Computed values

Q: What does PBEsol on HSE06 geometries give for Sc on Al's site in α-Al2O3 [R-3c] (charge -1, spin 1/2, about C1 symmetry, nucleus: O with 3 Al at 1.81 to 1.95 Å and 1 Sc at 2.19 Å, 2.19 Å from the atom with the most spin, the highest in isotropic coupling's size of 3 such)?
A: The Fermi contact hyperfine coupling a<sub>iso</sub> of ¹⁷O is -21.6 MHz, the anisotropic ¹⁷O hyperfine coupling constant b (A∥ = a + 2b) is -0.96 MHz, the ¹⁷O quadrupolar coupling constant C<sub>Q</sub> is 2.60 MHz and the N↑ − N↓ in the atom's Voronoi cell is 0.015 electrons.

Task: estimate the PBEsol on HSE06 geometries result for F on O's site next to Li on Ga's site in β-Ga2O3 [C2/m] (charge +1, spin 1, on the Ga site with 4 O at a mean 1.84 Å and the O site with 3 Ga at a mean 1.91 Å, about Cs symmetry, nucleus: O with 3 Ga at 1.85 to 2.00 Å, 2.48 Å from the atom with the most spin, mean of 2 alike).
Answer: Fermi contact hyperfine coupling a<sub>iso</sub> of ¹⁷O -13.7 MHz, anisotropic ¹⁷O hyperfine coupling constant b (A∥ = a + 2b) -16.6 MHz, ¹⁷O quadrupolar coupling constant C<sub>Q</sub> 2.03 MHz and N↑ − N↓ in the atom's Voronoi cell 0.206 electrons

Task: estimate the PBEsol on HSE06 geometries result for the complex formed by niobium replacing hafnium and scandium replacing hafnium (Nb<sub>Hf</sub>–Sc<sub>Hf</sub>) in monoclinic hafnium(IV) oxide (charge -1, spin 1/2, about C1 symmetry, nucleus: O with 3 Hf at 2.15 to 2.26 Å and 1 Nb at 2.17 Å, 2.17 Å from the atom with the most spin).
Answer: Fermi contact hyperfine coupling a<sub>iso</sub> of ¹⁷O 2.33 MHz, anisotropic ¹⁷O hyperfine coupling constant b (A∥ = a + 2b) -3.90 MHz, ¹⁷O quadrupolar coupling constant C<sub>Q</sub> -1.06 MHz and N↑ − N↓ in the atom's Voronoi cell 0.038 electrons

Q: What does r2SCAN on HSE06 geometries give for the complex formed by aluminum replacing titanium and fluorine replacing oxygen (Al<sub>Ti</sub>–F<sub>O</sub>) in tetragonal strontium titanium trioxide (charge +1, spin 1/2, on the O site with 4 Sr and 2 Ti at a mean 2.49 Å, about C1 symmetry, nucleus: O with 2 Ti at 1.94 to 1.99 Å and 3 Sr at 2.62 to 2.83 Å, 2.83 Å from the atom with the most spin) (remark: some of the distortion may be the host's own; in a test radical the isotropic part was over 25% off the all-electron value)?
A: The Fermi contact hyperfine coupling a<sub>iso</sub> of ¹⁷O is -8.39 MHz and the anisotropic ¹⁷O hyperfine coupling constant b (A∥ = a + 2b) is -7.17 MHz.